DFT results

- amorphous SiO2 with 4.1 OH per nm², reaction [C4H10O3P]* + Ru(tmm)(CO)3 → [C4H10O3P]Ru(tmm)(CO)2* + CO (Ru(tmm)(CO)3 = tricarbonyl(trimethylenemethane)ruthenium) at a full inhibitor layer of butylphosphonic acid (bound by BuPO3H2 + OH* → PC4H10O3* + H2O; 3.4 per nm²), less one molecule per cell,, 1.45 nm² cell, gas at 10 Pa: transition-state theory on r²SCAN+rVV10 (remark: not checked against measurements; an unconfirmed saddle; one patch of a glass that a learned potential made; the slab has a lower form; with estimated vibrations) log10 of net reaction events per site per second at 150 °C, disregarding competing reactions -14.3, log10 of net reaction events per site per second at 250 °C, disregarding competing reactions -11.9, log10 of net reaction events per site per second at 350 °C, disregarding competing reactions -10.3
- amorphous Al2O3 with 7.2 OH per nm², reaction Hf(OiPr)4 → Hf(OiPr)3* + OiPr* (Hf(OiPr)4 = tetraisopropoxohafnium), 2.22 nm² cell, gas at 10 Pa: transition-state theory on r²SCAN+rVV10 (remark: this method missed its lab check on sticking probabilities; a higher saddle may lie on the way; an unconfirmed saddle; includes a surface proton's move; one patch of a glass that a learned potential made; other bonds change too; the product can fall back, so it assumes a further step that takes 1 s; the saddle may be that of another motion; the slab has a lower form; with estimated vibrations) log10 of net reaction events per site per second at 150 °C, disregarding competing reactions 2.2, log10 of net reaction events per site per second at 250 °C, disregarding competing reactions 1.8, log10 of net reaction events per site per second at 350 °C, disregarding competing reactions 1.5, log10 of net reaction events per site per second at 450 °C, disregarding competing reactions 1.0
- β-Si3N4(0001) with 6.0 OH and 6.0 NH per nm², reaction O-H* + Hf(NMe2)4 → O-Hf(NMe2)3* + HNMe2 (Hf(NMe2)4 = tetrakis(dimethylamido)hafnium), 1.50 nm² cell, gas at 10 Pa: transition-state theory on HSE06-D3(BJ)//r²SCAN+rVV10 (remark: r2SCAN+rVV10 missed its lab check on sticking probabilities; a lower path may exist; the slab has a lower form) log10 of net reaction events per site per second at 150 °C, disregarding competing reactions 4.1, log10 of net reaction events per site per second at 250 °C, disregarding competing reactions 4.1, log10 of net reaction events per site per second at 350 °C, disregarding competing reactions 4.0, log10 of net reaction events per site per second at 450 °C, disregarding competing reactions 3.7
- native copper oxide modeled as Cu2O(100) with 5.6 bridging OH nm⁻², reaction [C4H9O3P]H* + HfCl4 → [C4H9O3P]HfCl3* + HCl at a full inhibitor layer of butylphosphonic acid (bound by BuPO3H2 + OH* → PC4H10O3* + H2O; 5.6 per nm²), less one molecule per cell,, 1.43 nm² cell, gas at 10 Pa: transition-state theory on r²SCAN+rVV10 (remark: not checked against measurements; a chelated product may be lower; from a constrained structure, not a true saddle; the reference layer relaxed to a lower form; with estimated vibrations) log10 of net reaction events per site per second at 150 °C, disregarding competing reactions -11.2, log10 of net reaction events per site per second at 250 °C, disregarding competing reactions -9.1, log10 of net reaction events per site per second at 350 °C, disregarding competing reactions -7.6